When a neutral vacant Ni site (next to 4 Ga and 8 Ni) in FeNi₆Ga (P4/mmm, tetragonal) (32-atom cell) is calculated with r2SCAN meta-GGA, the mean radial displacement of the defect's first coordination shell (positive outward) is -0.020 Å and the maximum host-atom displacement is 0.057 Å. When a neutral Zn-on-Al antisite defect (site 1 of 3) in ordered BaMg₀.₅Zn₁.₅Al₂ (P4̄m2, tetragonal) (30-atom cell) is calculated with r2SCAN meta-GGA, the mean radial displacement of the defect's first coordination shell (positive outward) is 0.001 Å and the maximum host-atom displacement is 0.058 Å.